Calculated properties

We ran RPBE + dilute-defect thermodynamics with r²SCAN vibrations on antisite Si on the Co sublattice in cubic CoSi (P2_13, no. 198) (remark: not checked against measurements; the vibrations' electronic state is unsure) and found that its log10 of the equilibrium concentration per lattice site at 400 °C (stoichiometric crystal) is -24.4, its log10 of the equilibrium concentration per lattice site at 400 °C (0.2 at.% excess Co) is -30.0 and its log10 of the equilibrium concentration per lattice site at 400 °C (0.2 at.% excess Si) is -13.3. When the gas-phase reaction BH2(NEt2) → BH3 + EtN=CHMe is calculated with ωB97M(2)//PBE0-D3(BJ) (remark: not checked against measurements), the reaction enthalpy at 298 K is 237.6 kJ/mol. We ran HSE06 on r²SCAN+rVV10 geometries on oxygen-deficient monoclinic ZrO2 (P21/c) with La at a cation fraction of 12.5%, compensating vacancies at 3.12% of the oxygen positions and plane-by-plane dopant filling of contiguous cation planes normal to the polar cell's b axis (stress-free, Zr28La4O62 cell) (remark: not checked against measurements) and found that its energy relative to the polar Pca21 phase is -28.2 meV per formula unit. When the F interstitial in zinc-blende InP (F-43m, no. 216) (charge -1) is calculated with HSE06 hybrid DFT, the distance from F to In (the 4 nearest In) is 2.42 Å, the stretching force constant between F and In (the 4 nearest In) is 0.3 eV/Å², the distance from F to P (the 6 nearest P) is 3.04 Å and the stretching force constant between F and P (the 6 nearest P) is 1.5 eV/Å². When an O atom (bonded to 3 In and 1 Zn; 3.42 Å from the defect) at an O vacancy (charge 0; the missing O was bonded to 2 In, 1 Ga and 1 Zn; nearest metals In at 1.5 Å, In at 1.7 Å, Ga at 2.3 Å, Zn at 2.9 Å and Ga at 3.4 Å) in amorphous multicomponent oxide with In, Ga and Zn cations in a mole ratio of 3:1:2 is calculated with r2SCAN meta-GGA (remark: such values missed their lab check; a learned potential made the glass; includes a lasting rearrangement of the glass; the sign means little, as η is near 1), the quadrupole coupling C_Q of ¹⁷O is -1.94 MHz and the field-gradient asymmetry η is 0.97. We ran DD-r²SCAN on a complex of the H interstitial and C substituting for B in c-BN (in its lowest form at each charge) (remark: not checked against measurements) and found that its relaxation volume (charge -2, Fermi level at the valence band top) is 10.8 Å³, its relaxation volume (charge -2, Fermi level at the conduction band bottom) is 9.5 Å³, its slope of the formation energy with tensile biaxial strain in the (001) plane (charge -2, Fermi level at the valence band top, minimum over orientations) is -550 meV/%, its slope of the formation energy with tensile biaxial strain in the (001) plane (charge -2, Fermi level at the valence band top, maximum over orientations) is -199 meV/%, its slope of the formation energy with tensile strain under uniaxial stress along [110] (charge -2, Fermi level at the valence band top, minimum over orientations) is -340 meV/% and its slope of the formation energy with tensile strain under uniaxial stress along [110] (charge -2, Fermi level at the valence band top, maximum over orientations) is 23 meV/%. We ran collision-limit rate theory on PW6B95-D3(BJ)//ωB97X-D3(BJ) on the gas-phase reaction Al(CH3CH(CH3)O)(CH3)2 + Si(OH)(OSiH3)3 → Al(CH3)2(OH) + Si(OSiH3)3(OCH(CH3)2) (second reactant: a molecular model of a lone silanol; surface modeled: silica) (remark: not checked against measurements; no saddle was found, and the real rate may be far lower) and found that its log10 of an upper bound on the rate constant in cm³ molecule⁻¹ s⁻¹ (100 °C, high-pressure limit) is -9.9, its log10 of an upper bound on the rate constant in cm³ molecule⁻¹ s⁻¹ (200 °C, high-pressure limit) is -10.0, its log10 of an upper bound on the rate constant in cm³ molecule⁻¹ s⁻¹ (300 °C, high-pressure limit) is -10.0 and its log10 of an upper bound on the rate constant in cm³ molecule⁻¹ s⁻¹ (400 °C, high-pressure limit) is -10.1. When B-substituted Al0.75Sc0.25N in the rocksalt structure (B cation-site fraction 12.5%) (stress-free, one quasi-random Al30Sc12B6N48 cell) is calculated with HSE06 on r²SCAN+rVV10 geometries (remark: not checked against measurements), the highest filled level relative to the wurtzite phase's (aligned at the anions) is -0.08 eV and the lowest empty level relative to the wurtzite phase's (aligned at the anions) is -0.14 eV.